Calculated properties

## La4As2TeS [Imma], neutral La vacancy (next to 3 As, 1 S and 2 Te), 32-atom cell, from the pure elements
r²SCAN results
defect formation enthalpy ΔH_f: 3.19 eV

## Cr₄GeSe₈ [F4̄3m], V_Cr (q = 0), 26-atom cell, chemical potentials of the pure elements
GGA-PBEsol results
defect formation enthalpy ΔH_f: 1.77 eV

## AgTlSn2Cl6 [P1], neutral Sn vacancy (6-fold site), 30-atom cell, from the pure elements
PET-OMAD-S (machine-learned potential) results
defect formation enthalpy ΔH_f: 1.57 eV

## LaPtNiAl [R3m], Niᵢ (q = 0), 32-atom cell, chemical potentials of the pure elements
vdW-DF2 results
remark: doubtful: it includes the strain energy of another functional's geometry
defect formation enthalpy ΔH_f: 0.83 eV

## La2Zn4SnGe3 [P-4m2], neutral Ge vacancy (5-fold site), 30-atom cell, from the pure elements
MS0 results
remark: doubtful: it includes the strain energy of another functional's geometry
defect formation enthalpy ΔH_f: 0.18 eV

## Rb₅H₃Cl₂ [C2/m], V_Cl (q = 0), 30-atom cell, chemical potentials of the pure elements
HSE results
remark: doubtful: it includes the strain energy of another functional's geometry
defect formation enthalpy ΔH_f: 4.61 eV

## SrPdZnGe₂ [I4̄m2], Heᵢ (q = 0), 25-atom cell, chemical potentials of the pure elements
r²SCAN results
defect formation enthalpy ΔH_f: 1.68 eV

## V₅W₁₁ [P4/mmm], v_W (q = 0) (site 4 of 4), 32-atom supercell, V-rich conditions
PET-OMAD-S (machine-learned potential) results
defect formation enthalpy ΔH_f: 3.59 eV

## Hf₂TaGe₆ [C222], V_Ge (q = 0) (next to 5 Ge, 4 Hf and 1 Ta), 36-atom cell, chemical potentials of the pure elements
GGA-PBEsol results
defect formation enthalpy ΔH_f: 2.46 eV

## In₇GaPAs₇ [P1], Ga_As (q = 0) (site 4 of 7), 32-atom cell, chemical potentials of the pure elements
r²SCAN results
remark: doubtful
defect formation enthalpy ΔH_f: 1.96 eV

## KTaO₃ (KTO) [R3̄], V_K (q = 0), 40-atom cell, chemical potentials of the pure elements
GGA-PBEsol results
defect formation enthalpy ΔH_f: 4.67 eV

## CrSnO₂ [P6₃/mmc], V_Sn (q = 0), 32-atom cell, chemical potentials of the pure elements
r²SCAN+rVV10 results
remark: doubtful: it includes the strain energy of another functional's geometry
defect formation enthalpy ΔH_f: 0.73 eV

## ScHfSb [P4/nmm], neutral Sc interstitial, 24-atom cell, from the pure elements
optB86b-vdW results
remark: doubtful: it includes the strain energy of another functional's geometry
defect formation enthalpy ΔH_f: 2.65 eV

## Sc₅PtNi₄ [P4/mmm], Pt_Sc (q = 0) (site 2 of 3), 40-atom cell, chemical potentials of the pure elements
SCAN+rVV10 results
remark: doubtful: it includes the strain energy of another functional's geometry
defect formation enthalpy ΔH_f: 0.07 eV

## Si₇C₄Ge₃ [P1], V_C (q = 0) (site 2 of 4), 28-atom cell, chemical potentials of the pure elements
GGA-PBEsol results
defect formation enthalpy ΔH_f: 0.96 eV

## Ba₄CaF₁₀ [I4/m], Ca_Ba (q = 0), 30-atom cell, chemical potentials of the pure elements
optB88-vdW results
remark: doubtful: it includes the strain energy of another functional's geometry
defect formation enthalpy ΔH_f: 0.25 eV